compound & symmetry & theory & D(E) averaged from about 0.4 eV below to about 0.4 eV above E$_{F}$ [states/eV per atom] \\
\hline
La2Ir4CuGa3 & P-4m2 & AM05 & 0.472 \\